LAK predicts that ZrTeS2 in Pm, monoclinic (remark: doubtful: it includes the strain energy of another functional's geometry) has a mixing enthalpy with respect to P21/m ZrS3 and P21/m ZrTe3 of 105.7 meV/atom.